Calculated properties

the ZrTaC2 (11-20) surface in R-3m, rhombohedral (8.0 Å film) was studied in GGA-PBEsol, where its near-Fermi-level density of states (DOS, window half-width ≈ 0.2 eV) equals 0.286 states/eV per atom.
Cs4Br3Cl in Im-3m was studied in PET-OMat-S (machine-learned potential), where its atomic volume equals 41 Å3/atom.
The (010) surface of Ca2Ge in Pnma (4.8 Å film) was studied in GGA-PBEsol, where its surface energy equals 0.7 J m-2.
Within r²SCAN, a Fe_{Co} center in CoNiGe2 in Pmc21, orthorhombic (under +2% of biaxial strain in the (100) plane (on the ordered crystal's own axes), 12.5% Fe) is found to have a near-Fermi-level density of states (DOS, window half-width ≈ 0.4 eV) of 0.389 states/eV per atom, a near-E_F spin polarization of -16.25 %, a M_tot per cell of 4.467 μB and a largest atomic spin magnetic moment of 1.729 μB.
Within HSE06@PBE, the (11-20) surface of Al2PSb in P3m1 (10.2 Å film) is found to have a VBM depth below vacuum of 5.2 eV.
InSbY3Al3N8 in Pm, monoclinic was studied in PET-OMat-S+D3(BJ) (machine-learned potential) (remark: doubtful: the cell and its end members may not have kept one structure), where its ΔH_mix relative to In2Y3Al3N8 (Pm) and Sb2Y3Al3N8 (Pm) equals -1.449 meV/atom.
A 2D form of platinum disulphide in P-3m1, trigonal (1 layer) was studied in rev-vdW-DF2, where its VBM depth below vacuum equals 6.4 eV.
Within DFT-LDA, Mg2Y4Ni2CuAg in Amm2, orthorhombic is found to have an E_form of -0.4 eV per atom.
Within r2SCAN+D3(BJ), CdPSe3 in R-3 is found to have a lattice parameter a of 6.518 angstrom and a lattice parameter c of 20.13 angstrom. Measurements on it find a = 6.49 Å (rhombohedral).
The (100) surface of Nb2AsP in Pmm2 (11.8 Å film) was studied in PET-OMAD-S (machine-learned potential), where its surface energy equals 2.4 J m-2.
the Si3Ge2Sn (0 1 0) surface in Imm2, orthorhombic (6.0 Å film, hydrogen-capped) was studied in GGA-PBEsol, where its VBM depth below vacuum equals 4.5 eV.
Within r2SCAN+D3(BJ)-ATM, Cd3Ag3In2 in Fmmm, orthorhombic is found to have a near-Fermi-level density of states (DOS, window half-width ≈ 0.4 eV) of 0.304 states/eV per atom and a ΔH_mix relative to Ag3In (Pm-3m) and Cd3In (Pm-3m) of 10.54 meV/atom.